First-principles data

Compound, Symmetry, Theory, Remark, Formation energy [eV/atom]
SrPdAg, "P-6m2, No. 187", mBEEF, doubtful: it includes the strain energy of another functional's geometry, -0.5
Zr5TaAu2, "P-4m2, No. 115", BEEF-vdW, -, -0.2
silver aluminate, "P63/mmc, No. 194", TPSS, -, -2.0
NiRh2Ga3, P4/mmm, r2SCAN, -, -0.6
La2GdAl3Te6, "P1, No. 1", PBEsol, -, -1.0
HfTa2S5Se, "P3m1, No. 156", optPBE-vdW, -, -1.3
Sc2HfO5, "C2/c, No. 15", PBEsol, -, -3.6
ordered Cs0.2Rb0.2Li0.6I, "Cm, No. 8", BEEF-vdW, -, -1.5
Zr2MoC2N, P-3m1, HSE06, doubtful: it includes the strain energy of another functional's geometry, -1.0
InGa4PAs4, R3m, optB88-vdW, doubtful: it includes the strain energy of another functional's geometry, -0.3
ZrTa2Pd3Zn6, Imm2, PBEsol, -, -0.3
TaVRu2, P4/mmm, r2SCAN, -, -0.3
CaLa2ZrO6, "R-3, No. 148", RPA@r2SCAN, doubtful: it includes the strain energy of another functional's geometry, -3.6
Ta3W5, Pmm2, HSE06, -, 0.1
NbCoIrSi2, "I-4m2, No. 119", TM, -, -0.6
pyrochlore cadmium pyrotantalate, -, r2SCAN+D3(BJ)-ATM, -, -2.5